Calculations on the reaction Al* + 3 F* + H2(g) → Al vacancy + AlHF2(g) + HF(g) at a top Al atom (originally bonded to 3 O and 3 F) on fluorinated α-phase Al₂O₃(0001) with 15.3 F per square nanometre (1.37 nm² cell) with rev-vdW-DF2//r2SCAN+rVV10 (remark: r2SCAN+rVV10 missed its lab check on which materials etch) yield an energy of the overall reaction per atom removed of 5.52 eV.